DFT results

orthorhombic Zn3SeTe2 in Cmc21, No. 36 (under biaxial strain of +4.5% in the (001) plane) was studied in SevenNet-l3i5 (machine-learned potential), where its volume equals 29 Å³ per atom.

Within HSE06, monoclinic Al3Ga3P2As4 in Cm, No. 8 is found to have a calculated smallest direct gap of 2.008 eV.